DFT results

When Au4 In5 Sn3 [No. 121] is calculated with HSE06, the formation energy is -0.20 eV/atom. We ran RS-DDH on N substituting for O in Ba2TiSnO6 [Fm-3m] (1 in 24) (remark: doubtful: the run may have ended in a false, metastable or unconverged electronic or spin state) and found that its theoretical widest gap near the Fermi level is 2.636 eV and its theoretical gap between filled and empty levels is 0.000 eV. When the (1 1 0) surface of Mo1 Pd1 Ta2 [No. 123] (4.6 Å thick film) is calculated with HSEsol (remark: doubtful: it includes the strain energy of another functional's geometry), the surface energy is 2.47 J/m2. When a neutral Nb vacancy defect in Ge2 Nb1 Sb2 V1 [No. 99] (relative to the pure elements, supercell of 24 atoms) is calculated with PBEsol, the formation energy is 2.34 eV. When the (0 0 1) surface of rutile HfO2 (4.8 Å thick film) is calculated with PBEsol, the surface energy is 2.45 J/m2. We ran r2SCAN on the (1 0 0) surface of C4 Nb1 Ta2 Ti1 [No. 119] (8.8 Å thick film) and found that its surface energy is 1.63 J/m2. We ran HSE06 on Ni substituting for Pt (11-fold site) in Pt2 Si1 [No. 189] (dopant: Ni, 5.56%) and found that its density of states within about 0.4 eV of the Fermi level is 0.143 states/eV per atom. We ran r2SCAN on Ni6TiGe4 [P-6m2] and found that its theoretical band gap is 0.00 eV. When Pb substituting for In (9-fold site) in Au1 Co1 In3 [No. 156] (substitution level 1/18) is calculated with r²SCAN+SOC, the density of states within about 0.4 eV of the Fermi level is 0.372 states/eV per atom. When a neutral Nb vacancy defect (site 2 of 2) in Hf1 N6 Nb2 Ta3 [No. 156] (relative to the pure elements, supercell of 48 atoms) is calculated with BEEF-vdW (remark: doubtful: it includes the strain energy of another functional's geometry), the formation energy is 1.97 eV. We ran r²SCAN-L on the (10-10) surface of Ba3 Bi2 Na3 P1 [No. 189] (21.7 Å thick film) and found that its ionization potential is 2.88 eV. We ran PBEsol on a neutral La vacancy defect (site 2 of 2) in Ga1 La5 Te8 [No. 82] (relative to the pure elements, supercell of 28 atoms) and found that its formation energy is 5.36 eV.